Calculated properties

Crystal; Symmetry; System; Functional; Remark; Result
Cu2Bi5O12; C2/m; neutral O vacancy (next to 2 Bi and 2 Cu), 38-atom cell; r²SCAN; -; "average outward displacement of the defect's nearest neighbors 0.090 Å; maximum change in position of a host atom 0.353 Å"
ordered Cs1.5K0.25Na0.25S; I-42m; -; HSE; -; formation energy -1.03 eV per atom
Ca2HfPt7P3; I-4m2; neutral vacancy on the Pt sublattice (site 4 of 4), 26-atom supercell; GGA-PBEsol; -; D(E) averaged from about 0.4 eV below to about 0.4 eV above EF 0.328 states/eV per atom
MnFe2Pt4Ni4; Immm; -; r²SCAN; -; magnetic moment per atom 1.33 Bohr magnetons per atom
ScAl2Si; P4/mmm; Sn on the Al site, on 1 of 16 sublattice sites; LDA; -; D(E) averaged from about 0.4 eV below to about 0.4 eV above EF 0.399 states/eV per atom
Ti3Fe4Ga; P4/mmm; neutral Fe vacancy (14-fold site), 32-atom cell, from the pure elements; GGA-PBEsol; doubtful: a label or description may not fit the structure that was computed; E_f 2.35 eV
TaCo2Al; Fm-3m; Pb substituting for Al, 1 in 8; HSE03; -; "D(E) averaged from about 0.4 eV below to about 0.4 eV above EF 0.155 states/eV per atom; spin polarization around the Fermi energy 69.91 %; total spin magnetic moment of the cell 17 μB; maximum atom-resolved spin moment 1.397 μB"
ordered FrZn0.5Cd0.5Sb0.75As0.25; Imm2; -; PET-MAD-S 1.6 (machine-learned potential); -; "Voigt–Reuss–Hill shear modulus 11.84 GPa; VRH Young's modulus 30.42 GPa; highest Γ-point phonon frequency of the simulation cell 190.7 cm-1; mixing enthalpy with respect to P-6m2 Fr2ZnCdAs2 and P-6m2 Fr2ZnCdSb2 20.90 meV/atom; Poisson's ratio (Voigt–Reuss–Hill average) 0.284; polycrystalline P-wave velocity 2.550 km s⁻¹"